Compound  Symmetry  Method  Result
CrW6Mo7Te28  P-6  HSE  theoretical E_g^dir 0.92 eV; theoretical fundamental gap including spin–orbit effects 0.81 eV
In(SeO4)(OH)  P21/c  HSE06+D3  theoretical E_g^dir 4.65 eV; theoretical fundamental gap including spin–orbit effects 4.64 eV; mass density 4.56 g/cm³; decomposition energy (negative if stable) -20 meV per atom
Sr2BeS3  Pnma  HSE  theoretical E_g^dir 3.29 eV; theoretical fundamental gap including spin–orbit effects 3.26 eV; mass density 3.50 g/cm³; decomposition energy (negative if stable) 80 meV per atom
Mg3Ge3V2O12  I212121  r2SCAN+U  theoretical E_g^dir 1.51 eV